First-principles data

GGA-PBE predicts that TaSiC2 [P3m1] (+1% biaxial strain in the (10-10) plane, other dimensions held) has an average nearest-neighbor distance of 1.985 angstrom, a shortest C nearest-neighbour distance of 1.945 angstrom and a longest center-to-vertex distance in the C coordination polyhedron of 2.203 angstrom.